Relaxed structures from a DFT study of atomic N adsorbed on hydroxylated α-Al2O3(0001), with 5.1 terminal OH and 5.1 bridging OH per nm²

They can include metastable forms and reference structures, such as a clean host or a free molecule. Learned potentials proposed many of the starting structures, and made any amorphous part.

A slab (Al56H28NO98, net moment 1 μB), relaxed in r2SCAN+rVV10 with the first 56 atoms held:
183
Lattice="12.5758 0 0 -6.2879 10.891 0 0 0 29" pbc="T T F"
H 12.078 0.426 5.001
H 7.579 1.984 5.002
H 3.086 3.545 5.004
H -1.402 5.098 5.001
H 6.686 6.653 5.001
H 2.189 8.203 5
H -2.3 9.76 5
O 7.993 1.371 5.608
O 3.509 2.935 5.607
O -0.982 4.489 5.608
O 7.103 6.043 5.608
O 2.608 7.595 5.608
O -1.886 9.149 5.608
O 6.199 10.703 5.608
H 1.772 1.181 7.071
H 9.855 2.739 7.071
H 5.361 4.297 7.069
H 0.868 5.855 7.068
H -3.622 7.409 7.069
H 4.464 8.963 7.069
H -0.028 10.52 7.068
Al 7.934 1.521 7.303
Al 3.443 3.078 7.303
Al -1.048 4.633 7.303
Al 7.036 6.189 7.303
Al 2.545 7.744 7.303
Al -1.947 9.3 7.302
Al 6.138 10.855 7.303
O 1.209 1.086 7.858
O 9.293 2.642 7.858
O 4.803 4.198 7.859
O 0.311 5.755 7.858
O -4.18 7.31 7.858
O 3.904 8.866 7.857
O -0.588 10.422 7.856
O 10.981 0.625 8.012
O 3.784 1.529 8.037
O 6.489 2.181 8.012
O -0.707 3.085 8.038
O 1.997 3.737 8.011
O 7.378 4.64 8.038
O -2.493 5.293 8.012
O 2.887 6.196 8.038
O 5.591 6.848 8.012
O -1.605 7.752 8.038
O 1.1 8.405 8.012
O 6.479 9.307 8.038
O -3.392 9.96 8.012
O 1.988 10.864 8.038
Al 5.336 1.127 8.858
Al 0.845 2.683 8.858
Al 8.929 4.239 8.858
Al 4.438 5.795 8.858
Al -0.054 7.351 8.858
Al -4.545 8.906 8.858
Al 3.539 10.462 8.858
Al 2.729 0.522 9.203
Al 10.816 2.08 9.204
Al 6.326 3.629 9.199
Al 1.83 5.189 9.2
Al -2.656 6.743 9.204
Al 5.426 8.301 9.201
Al 0.937 9.855 9.204
O 4.303 0.079 10.098
O 6.747 0.549 10.128
O 9.614 0.962 10.141
O -0.194 1.638 10.096
O 2.252 2.109 10.117
O 5.114 2.52 10.137
O 7.9 3.188 10.097
O 10.336 3.663 10.125
O 0.623 4.082 10.135
O 3.404 4.749 10.097
O 5.845 5.209 10.119
O 8.71 5.633 10.134
O -1.085 6.307 10.101
O 1.357 6.777 10.129
O 4.216 7.19 10.141
O 6.994 7.859 10.105
O -3.137 8.328 10.132
O -0.274 8.746 10.146
O 2.511 9.415 10.102
O 4.953 9.881 10.135
O -4.772 10.287 10.143
Al 8.081 1.561 10.944
Al 7.176 6.214 10.936
Al 12.556 0.014 10.952
Al 3.571 3.112 10.954
Al -0.914 4.67 10.961
Al 2.678 7.783 10.955
Al -1.817 9.34 10.958
Al 4.491 5.682 11.447
Al 5.404 1.039 11.453
Al 0.901 2.602 11.465
Al 9.017 4.123 11.476
Al 0.013 7.261 11.463
Al -4.485 8.815 11.467
Al 3.615 10.378 11.477
O 1.118 0.939 12.245
O 8.358 0.076 12.275
O 11.214 0.46 12.325
O 3.869 1.635 12.262
O 6.726 2.052 12.279
O 9.195 2.505 12.338
O -0.634 3.204 12.265
O 2.235 3.611 12.282
O 4.671 4.068 12.315
O 7.465 4.731 12.27
O -2.259 5.169 12.289
O 0.188 5.644 12.32
O 2.973 6.308 12.282
O 5.833 6.683 12.253
O 8.273 7.182 12.32
O -1.525 7.862 12.288
O 1.348 8.284 12.294
O 3.799 8.751 12.342
O 6.544 9.404 12.331
O -3.152 9.824 12.295
O -0.715 10.304 12.324
Al 5.37 8.214 13.139
Al 2.666 0.537 13.195
Al 6.233 3.631 13.218
Al 1.749 5.19 13.231
Al -2.73 6.742 13.224
Al 0.855 9.864 13.202
Al 10.811 2.043 13.383
Al 0.092 0.043 13.544
Al 8.122 1.513 13.507
Al -0.85 4.577 13.547
Al 7.25 6.111 13.533
Al 3.623 3.027 13.56
Al 2.756 7.721 13.564
Al -1.747 9.259 13.566
O 7.012 0.422 14.397
O -0.326 1.515 14.447
O 2.464 1.967 14.376
O 5.181 2.614 14.369
O -2.014 3.57 14.433
O 0.694 4.186 14.372
O 6.066 5.094 14.385
O 8.781 5.744 14.392
O 1.605 6.659 14.407
O 4.316 7.309 14.365
O -2.9 8.21 14.437
O -0.191 8.845 14.381
O -4.672 10.411 14.368
O 9.594 1.109 14.452
O 7.734 3.089 14.548
O 6.855 7.712 14.505
O 5.261 9.764 14.507
O 3.275 4.613 14.593
O -1.225 6.187 14.552
O 2.356 9.283 14.647
O -2.089 10.86 14.579
Al 5.566 1.087 15.125
Al 0.938 2.571 15.074
Al 9.104 4.189 15.126
Al 4.627 5.751 15.113
Al 0.139 7.283 15.105
Al -4.379 8.85 15.073
H 7.193 2.971 15.349
H -1.772 6.066 15.346
H 6.367 7.538 15.329
H 1.689 9.044 15.317
H -2.699 10.795 15.33
H 2.697 4.441 15.36
Al 3.087 10.716 15.552
N 4.867 9.999 15.746
H 5.669 9.99 16.391
O -4.773 8.991 16.737
O 5.683 1.24 16.816
O 1.14 2.878 16.755
O 8.964 4.314 16.82
O 4.69 6.002 16.798
O 0.114 7.432 16.803
O 8.564 0.007 17.04
H 6.405 0.764 17.237
H 1.585 2.267 17.34
H 9.367 3.699 17.431
H 5.08 5.372 17.404
H 0.512 6.782 17.38
H -4.492 8.398 17.433
H 2.484 10.416 17.839

A slab (Al56H28NO98, net moment 3 μB), relaxed in r2SCAN+rVV10 with the first 56 atoms held:
183
Lattice="12.5758 0 0 -6.2879 10.891 0 0 0 29" pbc="T T F"
H 12.078 0.426 5.001
H 7.579 1.984 5.002
H 3.086 3.545 5.004
H -1.402 5.098 5.001
H 6.686 6.653 5.001
H 2.189 8.203 5
H -2.3 9.76 5
O 7.993 1.371 5.608
O 3.509 2.935 5.607
O -0.982 4.489 5.608
O 7.103 6.043 5.608
O 2.608 7.595 5.608
O -1.886 9.149 5.608
O 6.199 10.703 5.608
H 1.772 1.181 7.071
H 9.855 2.739 7.071
H 5.361 4.297 7.069
H 0.868 5.855 7.068
H -3.622 7.409 7.069
H 4.464 8.963 7.069
H -0.028 10.52 7.068
Al 7.934 1.521 7.303
Al 3.443 3.078 7.303
Al -1.048 4.633 7.303
Al 7.036 6.189 7.303
Al 2.545 7.744 7.303
Al -1.947 9.3 7.302
Al 6.138 10.855 7.303
O 1.209 1.086 7.858
O 9.293 2.642 7.858
O 4.803 4.198 7.859
O 0.311 5.755 7.858
O -4.18 7.31 7.858
O 3.904 8.866 7.857
O -0.588 10.422 7.856
O 10.981 0.625 8.012
O 3.784 1.529 8.037
O 6.489 2.181 8.012
O -0.707 3.085 8.038
O 1.997 3.737 8.011
O 7.378 4.64 8.038
O -2.493 5.293 8.012
O 2.887 6.196 8.038
O 5.591 6.848 8.012
O -1.605 7.752 8.038
O 1.1 8.405 8.012
O 6.479 9.307 8.038
O -3.392 9.96 8.012
O 1.988 10.864 8.038
Al 5.336 1.127 8.858
Al 0.845 2.683 8.858
Al 8.929 4.239 8.858
Al 4.438 5.795 8.858
Al -0.054 7.351 8.858
Al -4.545 8.906 8.858
Al 3.539 10.462 8.858
Al 2.732 0.521 9.203
Al 10.817 2.076 9.203
Al 6.325 3.632 9.203
Al 1.834 5.188 9.203
Al -2.657 6.744 9.203
Al 5.427 8.3 9.203
Al 0.935 9.856 9.202
O 4.304 0.08 10.097
O 6.745 0.548 10.127
O 9.607 0.964 10.139
O -0.186 1.636 10.097
O 2.255 2.106 10.13
O 5.115 2.52 10.141
O 7.898 3.191 10.097
O 10.34 3.659 10.129
O 0.625 4.076 10.142
O 3.405 4.747 10.099
O 5.847 5.216 10.129
O 8.71 5.632 10.14
O -1.084 6.302 10.099
O 1.356 6.771 10.129
O 4.217 7.187 10.141
O 7 7.858 10.097
O -3.135 8.328 10.128
O -0.274 8.744 10.139
O 2.507 9.414 10.097
O 4.949 9.883 10.127
O -4.766 10.299 10.14
Al 12.559 0.005 10.952
Al 8.069 1.56 10.954
Al 3.578 3.117 10.957
Al -0.913 4.671 10.957
Al 7.171 6.227 10.954
Al 2.679 7.784 10.954
Al -1.812 9.34 10.953
Al 5.404 1.032 11.461
Al 0.915 2.587 11.463
Al 9 4.141 11.462
Al 4.506 5.7 11.463
Al 0.015 7.253 11.462
Al -4.475 8.81 11.461
Al 3.608 10.366 11.46
O 8.357 0.071 12.274
O 11.22 0.486 12.283
O 1.088 0.956 12.318
O 3.866 1.628 12.279
O 6.729 2.044 12.287
O 9.172 2.511 12.32
O -0.621 3.183 12.28
O 2.237 3.601 12.295
O 4.678 4.069 12.32
O 7.462 4.738 12.273
O -2.252 5.155 12.289
O 0.189 5.623 12.325
O 2.967 6.294 12.278
O 5.831 6.712 12.288
O 8.273 7.179 12.319
O -1.523 7.849 12.274
O 1.339 8.266 12.288
O 3.78 8.735 12.318
O 6.561 9.403 12.275
O -3.152 9.824 12.288
O -0.711 10.292 12.317
Al 2.658 0.516 13.221
Al 10.744 2.067 13.222
Al 6.252 3.626 13.216
Al 1.76 5.184 13.223
Al -2.731 6.738 13.218
Al 5.351 8.293 13.22
Al 0.86 9.851 13.217
Al 6.341 10.797 13.547
Al 8.139 1.465 13.553
Al 3.648 3.025 13.559
Al -0.842 4.575 13.559
Al 7.244 6.133 13.551
Al 2.746 7.69 13.553
Al -1.745 9.245 13.551
O 6.984 0.413 14.404
O 9.686 1.056 14.379
O 2.496 1.972 14.413
O 5.198 2.615 14.38
O -1.997 3.524 14.408
O 0.71 4.168 14.395
O 6.091 5.077 14.397
O 8.792 5.725 14.378
O 1.593 6.638 14.412
O 4.295 7.284 14.375
O -2.897 8.192 14.404
O -0.194 8.84 14.372
O 5.188 9.748 14.404
O -4.687 10.395 14.377
O -0.323 1.501 14.539
O 7.774 3.058 14.562
O 3.291 4.623 14.578
O -1.209 6.17 14.566
O 6.875 7.723 14.57
O 2.38 9.284 14.561
O -2.111 10.838 14.563
Al 5.539 1.068 15.117
Al 1.039 2.609 15.115
Al 9.133 4.179 15.118
Al 4.657 5.745 15.115
Al 0.144 7.299 15.119
Al -4.342 8.85 15.117
Al 3.742 10.402 15.117
H 11.724 1.394 15.348
H 7.218 2.955 15.352
H 2.712 4.542 15.355
H -1.768 6.071 15.355
H 6.329 7.608 15.367
H 1.827 9.183 15.354
H -2.66 10.73 15.358
O 5.475 1.214 16.811
O 0.881 2.63 16.811
O 9.067 4.326 16.812
O 4.708 5.954 16.806
O 0.05 7.483 16.809
O -4.388 9.012 16.811
O 3.671 10.537 16.812
H 5.889 0.601 17.416
H 1.327 2.018 17.396
H 9.487 3.714 17.415
N 1.998 5.156 17.445
H 5.137 5.34 17.401
H 0.446 6.883 17.44
H -3.967 8.404 17.417
H 4.099 9.929 17.414

A slab (Al56H28NO98, net moment 1 μB), relaxed in r2SCAN+rVV10 with the first 56 atoms held:
183
Lattice="12.5758 0 0 -6.2879 10.891 0 0 0 29" pbc="T T F"
H 12.078 0.426 5.001
H 7.579 1.984 5.002
H 3.086 3.545 5.004
H -1.402 5.098 5.001
H 6.686 6.653 5.001
H 2.189 8.203 5
H -2.3 9.76 5
O 7.993 1.371 5.608
O 3.509 2.935 5.607
O -0.982 4.489 5.608
O 7.103 6.043 5.608
O 2.608 7.595 5.608
O -1.886 9.149 5.608
O 6.199 10.703 5.608
H 1.772 1.181 7.071
H 9.855 2.739 7.071
H 5.361 4.297 7.069
H 0.868 5.855 7.068
H -3.622 7.409 7.069
H 4.464 8.963 7.069
H -0.028 10.52 7.068
Al 7.934 1.521 7.303
Al 3.443 3.078 7.303
Al -1.048 4.633 7.303
Al 7.036 6.189 7.303
Al 2.545 7.744 7.303
Al -1.947 9.3 7.302
Al 6.138 10.855 7.303
O 1.209 1.086 7.858
O 9.293 2.642 7.858
O 4.803 4.198 7.859
O 0.311 5.755 7.858
O -4.18 7.31 7.858
O 3.904 8.866 7.857
O -0.588 10.422 7.856
O 10.981 0.625 8.012
O 3.784 1.529 8.037
O 6.489 2.181 8.012
O -0.707 3.085 8.038
O 1.997 3.737 8.011
O 7.378 4.64 8.038
O -2.493 5.293 8.012
O 2.887 6.196 8.038
O 5.591 6.848 8.012
O -1.605 7.752 8.038
O 1.1 8.405 8.012
O 6.479 9.307 8.038
O -3.392 9.96 8.012
O 1.988 10.864 8.038
Al 5.336 1.127 8.858
Al 0.845 2.683 8.858
Al 8.929 4.239 8.858
Al 4.438 5.795 8.858
Al -0.054 7.351 8.858
Al -4.545 8.906 8.858
Al 3.539 10.462 8.858
Al 2.731 0.519 9.2
Al 10.815 2.075 9.204
Al 6.327 3.636 9.202
Al 1.831 5.189 9.198
Al -2.661 6.744 9.201
Al 5.43 8.299 9.205
Al 0.936 9.856 9.205
O 4.305 0.081 10.098
O 6.747 0.547 10.133
O 9.606 0.96 10.141
O -0.187 1.637 10.097
O 2.256 2.108 10.127
O 5.116 2.519 10.14
O 7.894 3.187 10.098
O 10.337 3.657 10.128
O 0.623 4.078 10.14
O 3.401 4.753 10.1
O 5.844 5.217 10.13
O 8.709 5.625 10.13
O -1.084 6.304 10.096
O 1.357 6.771 10.131
O 4.215 7.189 10.14
O 6.994 7.858 10.097
O -3.134 8.333 10.118
O -0.273 8.745 10.141
O 2.51 9.412 10.111
O 4.943 9.88 10.133
O -4.764 10.305 10.131
Al 3.579 3.122 10.94
Al 2.684 7.778 10.942
Al 12.563 0.004 10.954
Al 8.075 1.559 10.953
Al -0.919 4.672 10.954
Al 7.176 6.226 10.972
Al -1.816 9.339 10.957
Al 5.397 1.026 11.457
Al 0.908 2.59 11.456
Al 8.994 4.15 11.461
Al 4.509 5.702 11.471
Al 0.004 7.257 11.456
Al -4.475 8.808 11.456
Al 3.618 10.348 11.484
O 6.565 9.445 12.245
O 8.355 0.064 12.29
O 11.215 0.497 12.29
O 1.084 0.973 12.316
O 3.867 1.622 12.286
O 6.717 2.039 12.296
O 9.162 2.512 12.316
O -0.625 3.192 12.274
O 2.234 3.608 12.284
O 4.672 4.06 12.312
O 7.457 4.745 12.267
O -2.251 5.158 12.283
O 0.188 5.633 12.319
O 2.972 6.303 12.296
O 5.796 6.702 12.306
O 8.281 7.162 12.257
O -1.527 7.854 12.271
O 1.335 8.276 12.285
O -3.155 9.827 12.282
O -0.721 10.294 12.322
O 3.808 8.711 12.38
Al 2.641 0.501 13.224
Al 10.738 2.08 13.215
Al 6.266 3.631 13.172
Al 1.755 5.191 13.206
Al -2.761 6.747 13.201
Al 0.834 9.863 13.225
Al 5.486 8.317 13.268
Al 3.607 3.016 13.522
Al 2.681 7.708 13.516
Al 8.136 1.463 13.557
Al -0.849 4.588 13.556
Al 7.209 6.192 13.603
Al -1.77 9.237 13.565
Al -6.235 10.825 13.556
O 6.954 0.43 14.411
O 9.682 1.065 14.383
O 2.484 1.961 14.403
O 5.159 2.682 14.417
O -1.998 3.529 14.401
O 0.715 4.178 14.377
O 6.139 5.011 14.408
O 8.788 5.726 14.364
O 1.588 6.639 14.408
O 6.833 7.744 14.415
O -2.931 8.187 14.389
O -0.204 8.838 14.376
O 5.185 9.779 14.42
O -4.696 10.392 14.37
O 4.253 7.332 14.469
O -0.321 1.525 14.555
O 7.791 3.028 14.573
O 3.282 4.584 14.601
O -1.21 6.172 14.576
O 2.372 9.281 14.573
O -2.115 10.834 14.594
Al 5.507 1.096 15.117
Al 1.046 2.626 15.119
Al 9.127 4.187 15.106
Al 0.137 7.296 15.125
Al -4.468 8.77 15.067
Al 3.734 10.416 15.117
H 11.7 1.428 15.345
H 2.597 4.564 15.291
H -1.809 6.09 15.337
H -2.714 10.682 15.347
H 7.281 2.892 15.387
H 1.827 9.172 15.372
Al 4.85 4.857 15.53
N 4.611 6.817 15.637
H 5.352 7.425 16.01
O 5.526 1.382 16.806
O 0.94 2.765 16.81
O 9.069 4.339 16.8
O 0.134 7.489 16.815
O -4.403 9.012 16.766
O 3.614 10.488 16.814
O 4.818 4.238 17.094
H 5.028 3.31 17.261
H 5.899 0.779 17.448
H 1.411 2.21 17.43
H 9.475 3.733 17.417
H 0.473 6.849 17.439
H -4.016 8.37 17.36
H 4.179 10.039 17.439

A slab (Al56H28NO98, net moment 3 μB), relaxed in r2SCAN+rVV10 with the first 56 atoms held:
183
Lattice="12.5758 0 0 -6.2879 10.891 0 0 0 29" pbc="T T F"
H 12.078 0.426 5.001
H 7.579 1.984 5.002
H 3.086 3.545 5.004
H -1.402 5.098 5.001
H 6.686 6.653 5.001
H 2.189 8.203 5
H -2.3 9.76 5
O 7.993 1.371 5.608
O 3.509 2.935 5.607
O -0.982 4.489 5.608
O 7.103 6.043 5.608
O 2.608 7.595 5.608
O -1.886 9.149 5.608
O 6.199 10.703 5.608
H 1.772 1.181 7.071
H 9.855 2.739 7.071
H 5.361 4.297 7.069
H 0.868 5.855 7.068
H -3.622 7.409 7.069
H 4.464 8.963 7.069
H -0.028 10.52 7.068
Al 7.934 1.521 7.303
Al 3.443 3.078 7.303
Al -1.048 4.633 7.303
Al 7.036 6.189 7.303
Al 2.545 7.744 7.303
Al -1.947 9.3 7.302
Al 6.138 10.855 7.303
O 1.209 1.086 7.858
O 9.293 2.642 7.858
O 4.803 4.198 7.859
O 0.311 5.755 7.858
O -4.18 7.31 7.858
O 3.904 8.866 7.857
O -0.588 10.422 7.856
O 10.981 0.625 8.012
O 3.784 1.529 8.037
O 6.489 2.181 8.012
O -0.707 3.085 8.038
O 1.997 3.737 8.011
O 7.378 4.64 8.038
O -2.493 5.293 8.012
O 2.887 6.196 8.038
O 5.591 6.848 8.012
O -1.605 7.752 8.038
O 1.1 8.405 8.012
O 6.479 9.307 8.038
O -3.392 9.96 8.012
O 1.988 10.864 8.038
Al 5.336 1.127 8.858
Al 0.845 2.683 8.858
Al 8.929 4.239 8.858
Al 4.438 5.795 8.858
Al -0.054 7.351 8.858
Al -4.545 8.906 8.858
Al 3.539 10.462 8.858
Al 2.732 0.52 9.202
Al 10.816 2.077 9.202
Al 6.325 3.633 9.203
Al 1.834 5.189 9.201
Al -2.658 6.744 9.203
Al 5.427 8.3 9.203
Al 0.936 9.856 9.202
O 4.305 0.079 10.097
O 6.746 0.548 10.128
O 9.607 0.964 10.14
O -0.187 1.635 10.095
O 2.254 2.104 10.126
O 5.116 2.52 10.14
O 7.897 3.192 10.099
O 10.338 3.66 10.128
O 0.624 4.076 10.138
O 3.407 4.748 10.097
O 5.849 5.217 10.131
O 8.708 5.631 10.142
O -1.085 6.303 10.098
O 1.356 6.772 10.128
O 4.219 7.188 10.141
O 6.999 7.858 10.099
O -3.136 8.327 10.129
O -0.274 8.744 10.14
O 2.508 9.414 10.098
O 4.948 9.883 10.127
O -4.765 10.299 10.139
Al 12.56 0.005 10.951
Al 8.069 1.561 10.954
Al 3.577 3.117 10.951
Al -0.914 4.672 10.953
Al 7.171 6.228 10.959
Al 2.679 7.783 10.955
Al -1.812 9.339 10.954
Al 5.406 1.031 11.462
Al 0.914 2.587 11.459
Al 8.997 4.144 11.463
Al 4.508 5.699 11.462
Al 0.016 7.254 11.462
Al -4.475 8.81 11.463
Al 3.608 10.366 11.461
O 8.357 0.07 12.275
O 11.219 0.488 12.285
O 1.085 0.957 12.313
O 3.867 1.625 12.274
O 6.729 2.045 12.289
O 9.17 2.512 12.318
O -0.625 3.183 12.271
O 2.237 3.599 12.282
O 4.682 4.069 12.319
O 7.46 4.739 12.284
O -2.254 5.156 12.288
O 0.189 5.623 12.318
O 2.971 6.295 12.277
O 5.832 6.712 12.295
O 8.273 7.179 12.324
O -1.522 7.849 12.276
O 1.34 8.267 12.288
O 3.781 8.735 12.321
O 6.559 9.405 12.273
O -3.151 9.823 12.287
O -0.71 10.291 12.319
Al 2.656 0.515 13.216
Al 10.742 2.07 13.216
Al 6.25 3.628 13.225
Al 1.761 5.18 13.219
Al -2.73 6.737 13.222
Al 5.352 8.296 13.219
Al 0.861 9.85 13.219
Al 3.645 3.019 13.548
Al -6.237 10.802 13.547
Al 8.137 1.465 13.552
Al -0.843 4.576 13.55
Al 7.241 6.135 13.564
Al 2.75 7.689 13.555
Al -1.741 9.245 13.554
O 6.983 0.413 14.405
O 9.687 1.06 14.377
O 2.492 1.969 14.402
O 5.193 2.616 14.379
O -1.995 3.522 14.398
O 0.704 4.168 14.378
O 6.084 5.087 14.42
O 8.791 5.723 14.389
O 1.597 6.636 14.405
O 4.303 7.284 14.386
O -2.895 8.19 14.404
O -0.192 8.837 14.379
O 5.189 9.749 14.405
O -4.688 10.398 14.364
O 3.27 4.613 14.54
O -0.314 1.503 14.556
O 7.769 3.059 14.565
O -1.209 6.169 14.563
O 6.887 7.736 14.578
O 2.383 9.283 14.564
O -2.109 10.835 14.572
Al 5.538 1.07 15.118
Al 1.046 2.622 15.115
Al 9.138 4.171 15.116
Al 4.624 5.729 15.117
Al 0.151 7.291 15.117
Al -4.329 8.866 15.117
Al 3.742 10.406 15.116
H 2.733 4.514 15.344
H 11.711 1.399 15.35
H 7.224 2.947 15.361
H -1.761 6.063 15.355
H 6.32 7.631 15.359
H 1.828 9.18 15.355
H -2.657 10.722 15.367
O 5.496 1.235 16.811
O 0.971 2.753 16.81
O 9.109 4.277 16.815
O 4.435 5.809 16.808
O 0.088 7.436 16.812
O -4.301 9.13 16.801
O 3.681 10.558 16.81
H 5.912 0.625 17.418
H 1.39 2.138 17.41
H 9.55 3.657 17.394
H 4.834 5.198 17.426
N 7.267 6.37 17.382
H 0.516 6.828 17.413
H -3.895 8.534 17.428
H 4.091 9.949 17.422

A slab (Al56H28NO98, net moment 1 μB), relaxed in r2SCAN+rVV10 with the first 56 atoms held:
183
Lattice="12.5758 0 0 -6.2879 10.891 0 0 0 29" pbc="T T F"
H 12.078 0.426 5.001
H 7.579 1.984 5.002
H 3.086 3.545 5.004
H -1.402 5.098 5.001
H 6.686 6.653 5.001
H 2.189 8.203 5
H -2.3 9.76 5
O 7.993 1.371 5.608
O 3.509 2.935 5.607
O -0.982 4.489 5.608
O 7.103 6.043 5.608
O 2.608 7.595 5.608
O -1.886 9.149 5.608
O 6.199 10.703 5.608
H 1.772 1.181 7.071
H 9.855 2.739 7.071
H 5.361 4.297 7.069
H 0.868 5.855 7.068
H -3.622 7.409 7.069
H 4.464 8.963 7.069
H -0.028 10.52 7.068
Al 7.934 1.521 7.303
Al 3.443 3.078 7.303
Al -1.048 4.633 7.303
Al 7.036 6.189 7.303
Al 2.545 7.744 7.303
Al -1.947 9.3 7.302
Al 6.138 10.855 7.303
O 1.209 1.086 7.858
O 9.293 2.642 7.858
O 4.803 4.198 7.859
O 0.311 5.755 7.858
O -4.18 7.31 7.858
O 3.904 8.866 7.857
O -0.588 10.422 7.856
O 10.981 0.625 8.012
O 3.784 1.529 8.037
O 6.489 2.181 8.012
O -0.707 3.085 8.038
O 1.997 3.737 8.011
O 7.378 4.64 8.038
O -2.493 5.293 8.012
O 2.887 6.196 8.038
O 5.591 6.848 8.012
O -1.605 7.752 8.038
O 1.1 8.405 8.012
O 6.479 9.307 8.038
O -3.392 9.96 8.012
O 1.988 10.864 8.038
Al 5.336 1.127 8.858
Al 0.845 2.683 8.858
Al 8.929 4.239 8.858
Al 4.438 5.795 8.858
Al -0.054 7.351 8.858
Al -4.545 8.906 8.858
Al 3.539 10.462 8.858
Al 2.732 0.52 9.206
Al 10.819 2.075 9.203
Al 6.326 3.631 9.201
Al 1.834 5.188 9.202
Al -2.657 6.745 9.203
Al 5.427 8.301 9.202
Al 0.934 9.856 9.2
O 4.302 0.08 10.099
O 6.744 0.547 10.124
O 9.609 0.964 10.138
O -0.184 1.634 10.101
O 2.255 2.106 10.133
O 5.115 2.52 10.141
O 7.901 3.188 10.094
O 10.342 3.659 10.129
O 0.626 4.076 10.142
O 3.405 4.747 10.098
O 5.847 5.216 10.126
O 8.711 5.629 10.134
O -1.087 6.303 10.1
O 1.353 6.771 10.126
O 4.217 7.187 10.141
O 6.998 7.86 10.095
O -3.135 8.33 10.132
O -0.277 8.742 10.14
O 2.506 9.415 10.094
O 4.95 9.884 10.128
O -4.763 10.299 10.144
Al 8.069 1.557 10.949
Al 7.174 6.231 10.937
Al 2.676 7.785 10.948
Al 12.565 0.002 10.96
Al 3.579 3.116 10.959
Al -0.912 4.671 10.955
Al -1.815 9.342 10.959
Al 5.4 1.031 11.461
Al 0.919 2.58 11.469
Al 9.006 4.139 11.458
Al 4.504 5.701 11.46
Al 0.007 7.256 11.46
Al -4.474 8.81 11.479
Al 3.613 10.368 11.456
O 8.363 0.072 12.266
O 11.223 0.486 12.289
O 1.094 0.952 12.335
O 3.866 1.629 12.283
O 6.732 2.04 12.281
O 9.177 2.51 12.32
O -0.62 3.182 12.28
O 2.238 3.606 12.299
O 4.676 4.071 12.316
O 7.46 4.722 12.259
O -2.254 5.155 12.291
O 0.185 5.626 12.32
O 2.96 6.293 12.274
O 5.832 6.711 12.288
O 8.28 7.161 12.299
O -1.527 7.853 12.288
O 1.334 8.266 12.284
O 3.772 8.737 12.311
O 6.556 9.402 12.279
O -3.153 9.825 12.308
O -0.706 10.288 12.306
Al 10.749 2.067 13.219
Al 6.248 3.611 13.207
Al 1.751 5.187 13.216
Al -2.741 6.751 13.231
Al 5.329 8.295 13.221
Al 0.862 9.855 13.203
Al 2.672 0.518 13.266
Al 8.148 1.464 13.548
Al 7.248 6.096 13.514
Al 2.727 7.69 13.544
Al 3.649 3.033 13.561
Al -0.85 4.577 13.552
Al -1.737 9.261 13.559
Al -6.229 10.789 13.559
O 6.996 0.408 14.387
O 9.695 1.057 14.382
O 2.497 1.988 14.417
O 5.199 2.614 14.366
O -1.998 3.523 14.41
O 0.706 4.178 14.386
O 6.095 5.059 14.38
O 8.781 5.724 14.377
O 1.584 6.637 14.413
O 4.267 7.294 14.366
O -2.892 8.199 14.434
O -0.184 8.842 14.379
O 5.184 9.744 14.409
O -4.702 10.407 14.411
O 6.846 7.677 14.479
O 2.375 9.286 14.548
O -0.313 1.507 14.565
O 7.777 3.045 14.569
O 3.315 4.633 14.611
O -1.22 6.168 14.562
O -2.085 10.841 14.581
Al 5.551 1.071 15.1
Al 1.046 2.629 15.12
Al 9.127 4.177 15.113
Al 4.688 5.777 15.097
Al 0.133 7.293 15.112
Al 3.735 10.396 15.111
H 11.694 1.414 15.346
H 1.794 9.208 15.322
H 7.221 2.92 15.358
H 2.718 4.531 15.369
H -1.769 6.058 15.356
Al -4.085 9.084 15.353
H -2.513 10.61 15.491
N 7.042 7.927 15.774
H 6.402 7.374 16.375
O -3.27 9.897 16.662
O 5.657 1.304 16.789
O 0.999 2.767 16.82
O 9.076 4.353 16.809
O 4.892 6.067 16.784
O 0.008 7.448 16.808
O 3.646 10.528 16.809
H -2.625 9.456 17.219
H 6.171 0.731 17.356
H 1.47 2.154 17.385
H 9.481 3.734 17.415
H 5.231 5.384 17.364
H 0.356 6.811 17.43
H 3.983 9.869 17.414
